Simulation summary

A neutral Ge atom on In's site in clean InP(001)-(2×4) in the mixed-dimer model (2.77 nm² slab cell) was studied in HSE06-D3(BJ)//r²SCAN+rVV10 (remark: r2SCAN+rVV10 missed its lab check), where its segregation energy from the sixth atomic layer to the top atomic layer, negative if favourable equals -0.72 eV, its segregation energy from the sixth atomic layer to the second atomic layer (a fourfold site next to one cation) (negative if favourable) equals -0.62 eV, its segregation energy from the sixth atomic layer to the second atomic layer (a fourfold site next to two cations) (negative if favourable) equals -0.83 eV, its segregation energy from the sixth atomic layer to the second atomic layer (a threefold site next to one cation) (negative if favourable) equals -0.68 eV and its segregation energy from layer 6 to layer 4, negative if favorable equals -0.43 eV.
Within r²SCAN+rVV10, a neutral In atom on Ga's site in bare GaN(10-10) surface (1.32 nm² slab cell) (remark: this method missed its lab check) is found to have a segregation energy from the sixth atomic layer to the top atomic layer, negative if favourable of -0.28 eV, a total-energy difference E_2nd layer − E_6th layer of 0.03 eV, an E(layer 3) − E(layer 6) of -0.13 eV and a segregation energy from layer 6 to layer 4, negative if favorable of -0.01 eV.
A neutral Zn atom on Al's site in bare AlAs(110) surface (1.36 nm² slab cell) was studied in HSE06-D3(BJ)//r²SCAN+rVV10 (remark: r2SCAN+rVV10 missed its lab check; its electronic state is in doubt; may include the trapping of the dopant's carrier), where its segregation energy from the sixth atomic layer to the top atomic layer, negative if favourable equals -0.84 eV, its total-energy difference E_2nd layer − E_6th layer equals -0.28 eV, its E(layer 3) − E(layer 6) equals -0.07 eV and its segregation energy from layer 6 to layer 4, negative if favorable equals -0.02 eV.